## Ba2Cu2BiS5 (space group C2/m)
r²SCAN+D3(BJ)-ATM results
calculated bandgap energy: 0.00 eV